DFT results

DD-r2SCANH run on gudmundite (FeSSb) finished: theoretical bandgap energy = 1.1 eV
DFT (r2SCAN) run on zinc-blende BeSe [F-43m], +2.4% biaxial strain in the (111) plane finished: average volume per atom = 18 Å³ per atom
DFT-PBEsol run on N₃Sc₂Y [P-3m1, no. 164] finished: bulk modulus = 195 GPa
optPBE-vdW run on AgCaLaY [P4mm, no. 99] finished: mean density of states in a window of roughly ±0.2 eV centred on EF = 1.359 states/eV per atom